PBEsol gives the (110) surface of LaAlGe (I41md) (4.6 Å film) a surface energy γ of 1.1 J/m2.
PBEsol predicts that the (110) surface of Ru2HgSi (P4/mmm) (8.3 Å film) has a surface energy γ of 1.8 J/m2.